monoclinic Cd2Mn3O8 (C2/m) was studied in r²SCAN, where its net spin moment equals 0.00 Bohr magnetons per atom.
Within r²SCAN, the (0001) surface plane of rhombohedral CaPd6TiSe2S6 (R-3) (remark: perhaps lowered by a distortion) is found to have a γ_surf of 0.60 J m-2.
FeB-type manganese monoboride (Pnma) (double counting: fixed, bands: r2scan, kelvin: 600) was studied in r2SCAN+DMFT at 600 K with a fixed double counting, paramagnetic, where its energy gap from paramagnetic DMFT equals 0.0 eV, its long-lived local magnetic moment (DMFT) equals 1.10 μB and its instantaneous local moment (DFT+DMFT) equals 2.17 μB. When MnB (Pnma) is measured, the band gap is 0 eV (a metal, no gap).
Within r2SCAN+U, monoclinic Cu2O(SeO3) (copper oxyselenite) (Cc) is found to have an energy by which the lowest altermagnetic ordering is favored over its best non-AM competitor of 0.0 meV per magnetic atom.
Within r²SCAN, cubic NaCo3Ru4O12 (Im-3) is found to have a formation enthalpy of -1.25 eV per atom.
monoclinic Mg3SbP (C2/m) was studied in HSE06+D3, where its mean atomic volume equals 23.6 A^3/atom.
tetragonal Zn2SiO4 (zinc silicate) (P4_122) was studied in r²SCAN, where its formation enthalpy equals -2.18 eV per atom. In experiments on Zn2SiO4 (willemite, R-3), the formation enthalpy is -1584 kJ/mol, or -2.345 eV/atom (298 K).
rhombohedral NaAl(CO3)2 (R-3) was studied in r²SCAN, where its calculated direct band gap equals 6.19 eV.